First-principles data

compound; case; theory; remark; result
pristine TiN(100); "reaction [C8H17O3P]H* + MoCl5 → [C8H17O3P]MoCl4* + HCl at a full inhibitor layer of octylphosphonic acid (bound by OctPO3H2 → PC8H18O3* + ½ H2; 5.0 per nm²), supercell area of 1.78 nm²"; r²SCAN+rVV10; -; "Bader charge of the reacting O atom at the transition state -1.48 e; Bader charge of the reacting H atom at the transition state 0.56 e; Bader charge of the reacting Mo atom at the transition state 1.68 e; Bader charge of the reacting Cl atom at the transition state -0.64 e"
monoclinic HfO2(-111) hydroxylated to 2.3 OH/nm² at terminal sites and 2.3 OH/nm² at bridging sites; "reaction O-[C3H9Si]* + MoCl5 → O-MoCl4* + [C3H9Si]Cl at a full inhibitor layer of (dimethylamino)trimethylsilane (bound by SiMe3(NMe2) + H* → SiC3H9* + C2H7N; 3.1 per nm²), less one molecule per cell,, supercell area of 1.31 nm²"; r²SCAN+rVV10; "other bonds change too; the reference layer relaxed to a lower form"; "Bader charge of the reacting O atom at the transition state -1.11 e; Bader charge of the reacting Si atom at the transition state 2.96 e; Bader charge of the reacting Mo atom at the transition state 2.26 e; Bader charge of the reacting Cl atom at the transition state -0.60 e"
non-crystalline SiO2 with 4.1 surface OH groups per square nanometer; "reaction O-H* + RuCpEt(CO)2 → O-RuEt(CO)2* + CpH (RuCpEt(CO)2 = dicarbonyl(cyclopentadienyl)(ethyl)ruthenium) at a full inhibitor layer of acetic acid (bound by AcOH + OH* → C2H3O2* + H2O; 3.4 per nm²), supercell area of 1.45 nm²"; r²SCAN+rVV10; "one patch of a glass that a learned potential made; the slab has a lower form"; "Bader charge of the reacting O atom at the transition state -1.48 e; Bader charge of the reacting H atom at the transition state 0.46 e; Bader charge of the reacting Ru atom at the transition state 1.02 e; Bader charge of the reacting C atom at the transition state -0.20 e"
non-crystalline Al2O3 with 7.2 surface OH groups per square nanometer; "reaction C8H11O2Si* + H2 → C8H12O2Si + H* at a full inhibitor layer of trimethoxy(phenyl)silane (bound by SiPh(OMe)3 + H* → SiC8H11O2* + CH4O; 1.8 per nm²), supercell area of 1.11 nm²"; r²SCAN+rVV10; "one patch of a glass that a learned potential made; the slab has a lower form"; "Bader charge of the reacting O atom at the transition state -1.55 e; Bader charge of the reacting Si atom at the transition state 3.18 e"
bare Ru(0001) slab; "reaction [C2H3O2]* + CoCp(CO)2 → [C2H3O2]Co(C5H5)(CO)* + CO (CoCp(CO)2 = dicarbonyl(cyclopentadienyl)cobalt) at a full inhibitor layer of acetic acid (bound by AcOH → C2H3O2* + ½ H2; 7.6 per nm²), supercell area of 1.57 nm²"; r²SCAN+rVV10; its electronic state is in doubt; "Bader charge of the reacting O atom at the transition state -1.22 e; Bader charge of the reacting Co atom at the transition state 0.89 e; Bader charge of the reacting C atom at the transition state 1.01 e"